{"formula": "Zr2Ge2SbTe", "sg": "P4mm", "case": "partner: Mg(0001), face: (0 0 1)", "xc": "r²SCAN+rVV10", "work of adhesion to Mg(0001) by r2SCAN+rVV10 [J/m²]": 1.80, "wetting ratio with Mg(0001) by r2SCAN+rVV10": 1.268}
{"formula": "Pr3Rh2Tl3", "sg": "P-62m", "xc": "r²SCAN+rVV10", "work of adhesion to Mg(0001) by r2SCAN+rVV10 [J/m²]": 1.64, "wetting ratio with Mg(0001) by r2SCAN+rVV10": 1.16}
{"formula": "ScHf3", "sg": "P63/mmc", "xc": "r²SCAN+rVV10", "work of adhesion to Mg(0001) by r2SCAN+rVV10 [J/m²]": 2.64, "energy of the interface with Mg(0001) by r2SCAN+rVV10 [J/m²]": 0.12, "wetting ratio with Mg(0001) by r2SCAN+rVV10": 1.863}
{"formula": "La4Cu5Sb8", "sg": "P4mm", "xc": "r²SCAN+rVV10", "work of adhesion to Mg(0001) by r2SCAN+rVV10 [J/m²]": 1.02, "wetting ratio with Mg(0001) by r2SCAN+rVV10": 0.723}